Computed values

SevenNet-l3i5 (machine-learned potential) run on UCs2O4 [Cmmm, no. 65] finished: arithmetic mean of the Voigt and Reuss shear moduli = 14.80 GPa, E_Hill = 37.70 GPa, polycrystalline Poisson's ratio ν (Hill average) = 0.273, speed of sound (longitudinal, polycrystalline) = 3.133 km s⁻¹, isotropic aggregate V_S = 1.750 km s⁻¹, θ_D from the mean sound velocity = 191.3 K
SevenNet-l3i5 (machine-learned potential) run on Sc3SnO2 [P63/mmc], on the lattice of Sc3SnN2 finished: arithmetic mean of the Voigt and Reuss shear moduli = 60.81 GPa, E_Hill = 157.5 GPa, elastic stiffness c11 = 191.3 GPa, elastic stiffness c12 = 91.50 GPa, elastic stiffness c13 = 90.32 GPa, elastic stiffness c33 = 229.5 GPa
vdW-DF-cx run on CdMgRb2F6 [Fm-3m, no. 225] finished: arithmetic mean of the Voigt and Reuss shear moduli = 34.88 GPa, E_Hill = 88.20 GPa, elastic stiffness c11 = 123.0 GPa, elastic stiffness c12 = 32.00 GPa, elastic stiffness c44 = 29.17 GPa
EAM (force field) run on NiPdCo4 [P-6m2, no. 187] finished: arithmetic mean of the Voigt and Reuss shear moduli = 57.71 GPa, E_Hill = 155.9 GPa, elastic stiffness c11 = 258.6 GPa, elastic stiffness c12 = 153.9 GPa, elastic stiffness c13 = 115.7 GPa, elastic stiffness c33 = 282.8 GPa
PBEsol run on CoCuK2H6 [P-3m1, no. 164] finished: arithmetic mean of the Voigt and Reuss shear moduli = 16.82 GPa, E_Hill = 42.48 GPa, elastic stiffness c11 = 46.24 GPa, elastic stiffness c12 = 14.67 GPa, elastic stiffness c13 = 1.58 GPa
PET-OMat-S (machine-learned potential) run on BaPt2B2 [I4/mmm] finished: arithmetic mean of the Voigt and Reuss shear moduli = 53.88 GPa, E_Hill = 137.3 GPa, elastic stiffness c11 = 217.1 GPa, elastic stiffness c12 = 99.27 GPa, elastic stiffness c13 = 25.48 GPa, elastic stiffness c33 = 193.6 GPa
PET-OMat-S (machine-learned potential) run on CdCrO2 [R-3m, no. 166] finished: arithmetic mean of the Voigt and Reuss shear moduli = 39.72 GPa, E_Hill = 107.4 GPa, elastic stiffness c11 = 211.3 GPa, elastic stiffness c12 = 58.31 GPa, elastic stiffness c13 = 71.86 GPa, elastic stiffness c33 = 268.8 GPa
PET-OMat-S (machine-learned potential) run on Zn2Au9Fe [P4/mmm, no. 123] finished: arithmetic mean of the Voigt and Reuss shear moduli = 16.37 GPa, E_Hill = 47.08 GPa, elastic stiffness c11 = 138.3 GPa, elastic stiffness c12 = 120.8 GPa, elastic stiffness c13 = 119.2 GPa, elastic stiffness c33 = 138.2 GPa